## bare ruthenium (0001) substrate, band of the Si-C stretch of CH3 bonded to Si (one mode per cell) at the reacting site before the step Cl* + SiMe3* → SiMe3Cl (earlier: SiMe3Cl dissociates at its bond to Cl), supercell cross-section 1.0 nm²
PBEsol results
mean length of the stretching bonds: 1.892 Å

## AlN (P6₃mc, no. 186), ordered alloy with Y substituting for 1 of 4 Al atoms, wurtzite, charge-neutral Al₃YN₄ supercell, space group P3m1, Y occupying entire (0001) planes, uniaxial tension along [0001], other stress components relaxed
RPBE results
remark: not checked against measurements; the cell distorts with no load, and only one orientation of that was followed; a plane has slipped, so the cell is no longer wurtzite; earlier instabilities weren't tested
change in the ideal tensile strength from the pure host's: -22.3 %

## CuI(110) facet, reaction Cu* + I* + 2 pyridine(g) → Cu vacancy + CuI(py)2(g) (py = pyridine) at a top Cu atom (originally bonded to 3 I), 1.52 nm^2 surface supercell
ωB97M-V//r2SCAN+rVV10 results
remark: not checked against measurements; includes a rearrangement of the surface; the vacancy's form may be peculiar to r2SCAN+rVV10
overall reaction energy per atom removed: 1.73 eV

## homogeneous gas reaction AlH(CH₃)₂ + SiF₂ → Al(SiHF₂)(CH₃)₂ (bond insertion)
ωB97M-V//ωB97X-D3(BJ) results
Gibbs energy of reaction at 200 °C and 1 bar: -27.3 kJ/mol
Gibbs energy of reaction at 300 °C and 1 bar: -11.0 kJ/mol
Gibbs energy of reaction at 400 °C and 1 bar: 5.3 kJ/mol

## a-In-Zn-O (cation ratio In:Zn = 5:1), O atom (bonded to 3 In; 2.87 Å from the defect) at an O vacancy holding two H (charge +2; as one H on metal and a hydroxyl; the missing O was bonded to 3 In; nearest metals In at 1.9 Å, In at 2.2 Å, In at 2.7 Å, In at 3.1 Å and In at 3.3 Å)
r2SCAN results
remark: not checked against measurements; a learned potential made the glass; without the cell's charged background, about 0.2 eV higher per unit of positive charge; with the core hole its sign may differ
initial-state O 1s binding-energy shift (relative to its element's mean in the defect-free film): -0.31 eV
initial-state O 1s binding-energy shift (relative to the same atom without the defect): 0.02 eV

## 4H-SiC (P63mc), Ge on Si's site next to vanadium (V, which isn't a vacancy) on Si's site, 4H polytype, charge +1, on the Si site with 4 C at 1.89 to 1.90 Å and the Si site with 4 C at 1.88 to 1.89 Å, atom: C with 2 Si at 1.89 Å, 1 V at 1.92 Å and 1 Ge at 1.99 Å, 1.9 Å from the defect
r2SCAN ΔSCF results
remark: such values missed their lab check
core-level C 1s binding-energy shift (relative to the same site in the perfect crystal): 0.52 eV
core-level C 1s binding-energy shift (relative to the mean over C's sites in the perfect crystal): 0.54 eV
initial-state part of the C 1s shift (relative to the same site in the perfect crystal): 0.87 eV
final-state (screening) part of the C 1s shift (relative to the same site in the perfect crystal): -0.35 eV

## BAs (F4̄3m, no. 216), under uniaxial compression along [100], all other stress components relaxed
r2SCAN results
transverse strain (along [010], at 0.8% compressive strain): 0.2 %
transverse strain (along [010], at 2% compressive strain): 0.4 %
transverse strain (along [010], at 4% compressive strain): 0.9 %
transverse strain (along [010], at 6% compressive strain): 1.4 %
transverse strain (along [010], at 8% compressive strain): 2.0 %
transverse strain (along [010], at 10% compressive strain): 2.6 %

## bare Al(111), band of the umbrella of CH3 bonded to N (2 modes per cell) at the reacting site after the step SiMe3* → SiMe2* + Me* (earlier: SiMe3(NMe2) dissociates at its bond to NMe2), 1.1 nm² cell
rev-vdW-DF2 results
remark: such values missed their lab check in r2SCAN+rVV10; the product may have lower forms
harmonic wavenumber (intensity-weighted mean): 1388 cm-1

## sinoite (Si₂N₂O), antisite O on the N sublattice (O_N), M_tot = 0 μ_B at q = -1, M_tot = 1 μ_B at q = -2, metastable state at q = -2
r2SCAN results
remark: one charge is never the lowest (negative U); one charge would lose its carrier to a band; such barriers missed their lab check, and real ones can be far lower
classical capture barrier from the configuration-coordinate curves (electron capture at charge -1): 0.59 eV

## alpha-Al2O3 (R-3c), Hf on Al's site next to Hf on Al's site, charge +1, spin 1/2, about D3 symmetry, nucleus: Al with 6 O at 1.81 to 2.00 Å, 2.92 Å from the atom with the most spin, mean of 6 alike
PBEsol on HSE06 geometries results
quadrupole coupling eQVzz/h of ²⁷Al: 2.35 MHz
net spin on the atom (in its Voronoi cell): 0.002 electrons

## the gas-phase ligand exchange PtCl2(CO)2 + GeH4 → PtHCl(CO)2 + GeH3Cl
transition-state theory with Eckart tunneling on r2SCAN-D4//ωB97X-D3(BJ) results
remark: not checked against measurements
log10 of the rate constant in cm³ molecule⁻¹ s⁻¹ (100 °C, high-pressure limit): -27.6
log10 of the rate constant in cm³ molecule⁻¹ s⁻¹ (200 °C, high-pressure limit): -24.6
log10 of the rate constant in cm³ molecule⁻¹ s⁻¹ (300 °C, high-pressure limit): -22.6
log10 of the rate constant in cm³ molecule⁻¹ s⁻¹ (400 °C, high-pressure limit): -21.2

## α-cristobalite SiO2(101) with 4.9 single silanols per nm², reaction O-Ta(NMe2)4* + O3 → O-Ta(NMe2)3(NMeCH2-OOOH)* (oxidant's insertion; following O-H* + Ta(NMe2)5 → O-Ta(NMe2)4* + HNMe2; the grafted Ta is bonded to one O of the surface), 1.63 nm² cell
r2SCAN+rVV10 results
remark: not checked against measurements; an electron probably moves on adsorption; the surface has already gained unpaired spins
adsorption energy before reaction (negative if bound): -1.79 eV

## ZrSiO₄ (I4₁/amd, no. 141), F–vacancy defect pair (F_O–V_Zr), q = -3
r2SCAN results
remark: such values missed their lab check
initial-state O 1s binding-energy shift from the perfect crystal (mean over 3 atoms 3.5 Å from the defect's centre): -0.43 eV

## Ti₂CN (I4₁/amd, no. 141), F hopping between interstitial positions, kick-out configuration with F in place of N at the energy minimum, transport along the fastest axis [001], HF/H₂ atmosphere with 1 bar of each gas, hypothetical dilute solution with no compound forming
r2SCAN + harmonic transition-state theory results
remark: not checked against measurements; the lowest interstitial has a host atom off its site, which may take a high barrier to reach; in the undisturbed crystal it would dissolve less, bind to vacancies much more strongly and perhaps move faster; reaching this path from the most stable site may cost more
log10 of the permeability in atoms/(m s) (100 °C): -62.9
log10 of the permeability in atoms/(m s) (400 °C): -27.1
log10 of the permeability in atoms/(m s) (800 °C): -10.4

## pristine (0001) facet of β-phase Si₃N₄, F atom (bonded to C, and to Si of the surface) of intact adsorbed hexafluorobutadiene, surface coverage 0.67 nm⁻²
HSE06 ΔSCF on r2SCAN+rVV10 geometries results
remark: not checked against measurements; the surface is metastable, as it has a lower form; at best metastable, as a reacted form is lower; less sure, as electrons probably drifted into a level that the hole pulls down
core-level F 1s binding-energy shift (relative to F bonded to C in gaseous C4F6, 1.35 Å from its heavy neighbour): 1.68 eV

## the aqueous conversion of [Bi(SO4)(OH)(H2O)6] (square antiprismatic, singlet, ligand bound by 1 sulfuryl O) to [Bi(SO4)(OH)(H2O)4] (pentagonal bipyramidal, singlet, ligand bound by 2 sulfuryl O), balanced by liquid water; ligand, in any protonation state: sulfate
ωB97M-V/SMD//B3LYP-D4 with 12 explicit outer waters and a learned potential's vibrations results
remark: not checked against measurements; unsure by about 10 kJ/mol
standard Gibbs energy change at 25 °C: 5.0 kJ/mol

## the aqueous cleavage of the Ga-P bond of Ga(OH)2(H2O)-PH2 (a cluster model of GaP) by water, 1 further explicit water, in pure water, hydrolysis
r2SCAN-D4/SMD//B3LYP-D4 results
remark: this method missed its lab check; in ωB97M-V/SMD it lies below a neighboring minimum, so is no barrier from that side; includes the metal's uptake of water; the metal may hold too few waters
Gibbs energy of the second transition state relative to the separated reactants (Ga-P breaks, 25 °C): 7.7 kJ/mol

## amorphous InGaZnO₄ bearing 6.9 OH groups per square nanometer, C atom (bonded to 3 H and N; C-N 1.46 Å; one of 2 alike) of intact adsorbed Hf(NEtMe)4, surface coverage 0.43 nm⁻²
r2SCAN+rVV10 results
remark: one small patch, and a learned potential made the glass; the surface is metastable, as it has a lower form; at best metastable, as a reacted form is lower
shortest bond length C-H: 1.09 Å
longest bond length C-H: 1.10 Å
height above the adsorbate-free surface's top heavy atom: 0.0 Å

## IrSi (Pnma), La on Si's site
optB86b-vdW on r2SCAN geometries results
remark: not checked against measurements; may not be converged with the cell's size
solution energy (against bulk La and bulk Si): 2.70 eV

## bare GaSb(110) surface, reaction As(CH3)3(g) → As(CH3)2* + CH3* (dissociative adsorption; As(CH3)2 goes to the Sb atom and CH3 to the Ga atom) at two bonded surface atoms (bare Ga and bare Sb), periodic surface cell, 1.58 nm²
rev-vdW-DF2//r2SCAN+rVV10 results
remark: not checked against measurements; one fragment hasn't reached its own site; other bonds change too
reaction energy (from the separated reactants to the product): 1.16 eV

## P21/c HfO₂ co-doped with 3.12% Al and 3.12% Y on the cation sublattice, charge-compensated by vacancies on 1.56% of O sites, zero stress, one Hf₃₀AlYO₆₃ special quasirandom structure (SQS)
r2SCAN+rVV10 results
remark: not checked against measurements
Hill bulk modulus: 192 GPa
Hill shear modulus: 102 GPa

## CdF₂(111) facet, reaction Cd(OCH3)2* → Cd vacancy + Cd(OCH3)2(g) at a top Cd atom (originally bonded to 7 F), 1.50 nm^2 surface supercell
ωB97M-V//r2SCAN+rVV10 results
remark: not checked against measurements; a state may be metastable
desorption energy of the etch product: 4.99 eV

## Nb5B6 (Cmmm), (100) top surface, current in that plane and perpendicular to [001], single crystal with fully diffuse surfaces, with the a axis shorter than b
r2SCAN + a Boltzmann size-effect model results
remark: not checked against measurements; its bulk resistivity comes from a calculation that missed its lab check
thin-film resistivity at 295 K (5 nm thick): 22.5 μΩ cm
thin-film resistivity at 295 K (10 nm thick): 17.4 μΩ cm
thin-film resistivity at 295 K (20 nm thick): 14.7 μΩ cm

## zinc-containing Σ = 3 (110) twist boundary in body-centred cubic Mo, on Mo sites, solute coverage 4.75 atoms/nm²
r2SCAN results
shortest Zn-Mo distance: 2.67 Å
shortest Zn-Zn distance: 2.73 Å
Bader charge of the Zn solute: -0.16 e
expansion normal to the boundary, relative to the clean one: -0.06 Å